Simulation summary

orthorhombic Br4K2Pb [Cmmm, No. 65]
functional: r2SCAN+rVV10
average electron effective mass: 0.79 m0

NaYAs2O7 [C2]
functional: DFT (r2SCAN)
average electron effective mass: 0.53 m0

Tl2ScGaCl6 [R-3]
functional: r2SCAN+rVV10
average electron effective mass: 1.20 m0

Y2ZrS5 [Cmcm]
functional: r2SCAN+rVV10
average electron effective mass: 1.10 m0

Ba3MgSi2O8 [P-3]
functional: DFT (r2SCAN)
average electron effective mass: 1.10 m0

SrNdAuTe3 [Cmcm]
functional: r2SCAN+rVV10
average electron effective mass: 0.70 m0

Cs2CaEuSb2 [P-4m2]
functional: r2SCAN+rVV10
average electron effective mass: 0.54 m0

Rb2BiInTe4 [I-42m]
functional: r2SCAN+rVV10
average electron effective mass: 0.44 m0

tetragonal CeK2O6Re [P4mm, No. 99]
functional: r2SCAN+U
average electron effective mass: 2.20 m0

trigonal Br7SZr3 [P3m1, No. 156]
functional: r2SCAN+rVV10
average electron effective mass: 6.40 m0

trigonal CdF9Ni2Tl3 [P-3m1, No. 164]
functional: r2SCAN+U
average electron effective mass: 0.71 m0

rhombohedral KPaSb2 [R-3m, No. 166]
functional: r2SCAN+rVV10
average electron effective mass: 10.00 m0

triclinic AgCl8Na2Sn [P-1, No. 2]
functional: r2SCAN+rVV10
average electron effective mass: 19.00 m0

tetragonal MgO4Ti2 [I41/a, No. 88]
functional: r2SCAN+U
average electron effective mass: 1.30 m0

monoclinic F6InIr [C2/m, No. 12]
functional: r2SCAN+rVV10
average electron effective mass: 0.90 m0

monoclinic Cl7CsGe2Rb2 [C2/m, No. 12]
functional: r2SCAN+rVV10
average electron effective mass: 0.43 m0

monoclinic GeKS3V [P21/m, No. 11]
functional: DFT (r2SCAN)
average electron effective mass: 4.20 m0

orthorhombic Br2H6MgN2 [Pnma, No. 62]
functional: r2SCAN+rVV10
average electron effective mass: 0.36 m0

monoclinic C8H10O5 [P21, No. 4]
functional: r2SCAN+rVV10
average electron effective mass: 10.00 m0

hexagonal AmGaO3 [P63/mmc, No. 194]
functional: DFT (r2SCAN)
average electron effective mass: 0.45 m0

monoclinic BrO5Rb11 [C2/m, No. 12]
functional: r2SCAN+rVV10
average electron effective mass: 0.45 m0

BaGeN2 [Cmce]
functional: DFT (r2SCAN)
average electron effective mass: 0.36 m0

LaPrO2Br2 [P4mm]
functional: r2SCAN+rVV10
average electron effective mass: 0.72 m0

monoclinic F4PdRb [C2/c, No. 15]
functional: DFT (r2SCAN)
average electron effective mass: 2.40 m0